Computed values

Hf₂Se [P6₃/mmc] was studied in r2SCAN+rVV10, where its atomic volume equals 21 Å³ per atom.